{"compound": "gas-phase dissociation HNEt2 → NHEt + C2H5", "system": "parent molecule: diethylamine", "method": "B2GP-PLYP-D3(BJ)//ωB97X-D3(BJ)", "remark": "not checked against measurements", "0 K bond dissociation energy [eV]": 3.36}
{"compound": "AlCl3 adsorbed on hydroxylated β-Ga2O3(010), with 5.8 terminal OH and 5.8 bridging OH per nm²", "system": "coverage 0.73 per nm², intact", "method": "RPBE-D3//r2SCAN+rVV10", "remark": "not checked against measurements; counts from the monomer, though the vapour can be largely dimers; at best metastable, as a reacted form is lower in r2SCAN+rVV10", "electronic adsorption energy ΔE_ads, exothermic negative [eV]": -1.93}